Calculated properties

CO2 (P3_121, trigonal) was studied in r²SCAN, where its density ρ equals 3.423 g/cm3, its average nearest-neighbor distance equals 1.391 Å, its unit-cell edge length a equals 4.019 Å, its lattice parameter c equals 4.579 Å and its minimum nearest-neighbour distance for C equals 1.391 Å. When CO2 (solid, Pa-3) is measured, the density is 1.522 g/cm³ (213 K).
Within GGA-PBE, ordered Ge0.5Si0.5O2 (Fmmm, orthorhombic) is found to have a density ρ of 2.309 g/cm3, an average nearest-neighbor distance of 1.656 Å, a unit-cell edge length a of 5.430 Å, a unit-cell edge length b of 12.92 Å, a lattice parameter c of 13.50 Å and a mean distance between the germanium site and the 4 closest atoms of 1.728 Å.